Computed values

Task: estimate the vdW-DF2 result for monoclinic TiSiTa2C4 (No. 10).
Answer: electronic DOS in a window of about ±0.2 eV centered on the Fermi energy 0.373 states/eV per atom